GeC4 (space group R3m) by GFN1-xTB (tight binding) → theoretical smallest direct gap 1.363 eV
ZnCdLi2P2 (space group R3m), +1% (0001) biaxial strain by GGA-PBEsol → lowest q = 0 optical phonon frequency ν_opt (minus sign if imaginary) 76.26 1/cm
Mo3TaN4 (space group P2/m), uniaxial [001] strain of +2.25%, laterally clamped by GGA-PBE → mean density of states in a window of roughly ±0.2 eV centred on EF 0.516 states/eV per atom, ΔE vs. the undeformed cell 12.01 meV atom⁻¹, σ_uniaxial (tensile > 0) 16.17 GPa
Sb2STe2, sheet, +2.25% biaxial strain in its plane by PBE+D2 (remark: doubtful: the k-points may have missed a band edge, or a crossing of bands) → theoretical smallest direct gap 0.938 eV
GaYN2 (space group P4/mmm) by MACE-MPA-0 (machine-learned potential) → single-crystal elastic constant C44 76.25 GPa, ν (Hill average) 0.267, polycrystalline longitudinal sound velocity 6.735 km s⁻¹, speed of sound (shear waves, polycrystal) 3.798 km s⁻¹, Debye temperature from elastic constants 537.4 K
VZr (space group Pm-3m), +2.4% uniaxial strain along [001] by MACE-MPA-0 (machine-learned potential) → cell volume per atom 19 A^3/atom
NbTaO5 (space group Pm), +1% [100] uniaxial strain by HSE06@PBE → theoretical smallest direct gap 4.373 eV
bismuth telluride, ultrathin sheet by MACE-MPA-0 (machine-learned potential) → lowest q = 0 optical phonon frequency ν_opt (minus sign if imaginary) 37.20 1/cm